When MgAlPO<sub>5</sub> [P2<sub>1</sub>/c, no. 14] ([010]–[001] shear strain: +3.38%) is calculated with DFT-HSE06, the calculated E<sub>gap</sub> is 7.0 eV. We ran DFT-PBEsol on V<sub>2</sub>O<sub>2</sub>Se [I4/mmm, no. 139] and found that its D(E) averaged from about 0.2 eV below to about 0.2 eV above E<sub>F</sub> is 0.488 states/eV per atom, its spin polarization near E<sub>F</sub> is 50.10 % and its largest local spin magnetic moment μ<sub>spin</sub> is 1.733 Bohr magnetons. We ran PBE+D3(BJ) on the Pb-Sn-Bi compound PbSnBi<sub>2</sub> [R3m, no. 160] and found that its volume is 43 Å^3/atom. When titanium platinum telluride (TiPtTe<sub>4</sub>) [P2/m, no. 10] is calculated with vdW-DF-C09, the D(E) averaged from about 0.2 eV below to about 0.2 eV above E<sub>F</sub> is 0.575 states/eV per atom and the largest local spin magnetic moment μ<sub>spin</sub> is 0.000 Bohr magnetons. We ran BLYP on WRu3 [Pm-3m] and found that its D(E) averaged from about 0.2 eV below to about 0.2 eV above E<sub>F</sub> is 0.987 states/eV per atom, its average electron speed at the Fermi level is 4.623 10⁵ m/s, its arithmetic mean of the Voigt and Reuss shear moduli is 141.8 GPa, its VRH-averaged elastic modulus E is 362.6 GPa, its elastic stiffness coefficient c<sub>11</sub> is 396.3 GPa and its elastic stiffness coefficient c<sub>12</sub> is 211.3 GPa. When Ta2NbC3 [I4/mmm] is calculated with DFT-PBE, the volume is 11 Å^3/atom. We ran DFT-PBE on paraelectric LN (under 4 GPa) (remark: doubtful) and found that its direction-averaged hole mass m<sub>h</sub> (harmonic mean) is 1.734 m_e. When the Cs-Rb compound CsRb [P4/mmm, no. 123] (+2% (100) biaxial strain) is calculated with DFT (LDA), the D(E) averaged from about 0.2 eV below to about 0.2 eV above E<sub>F</sub> is 1.003 states/eV per atom, the average electron speed at the Fermi level is 4.589 10⁵ m/s, the E(ε) − E(0) is 1.311 meV per atom and the mean in-plane stress σ<sub>∥</sub> (positive = tensile) is 0.113 GPa. We ran CHGNet 0.3.0 (machine-learned potential) on the Ga-Sn compound GaSn<sub>3</sub> [Fm-3m, no. 225] (under 3 GPa) and found that its volume is 24 Å^3/atom. When indium gallium aluminum selenide (InGa<sub>2</sub>AlSe<sub>6</sub>) [Cm, no. 8] is calculated with PBE0@PBE, the calculated minimum direct band gap is 1.747 eV. When defect chalcopyrite mercury gallium sulfide (+0.5% (001) biaxial strain) is calculated with DFT-PBEsol, the ε<sub>s</sub> is 12. When the Fe-Pt-Ni compound Fe<sub>2</sub>PtNi [Pmmm, no. 47] is calculated with DFT (LDA), the net spin moment is 1.5 Bohr magnetons per atom.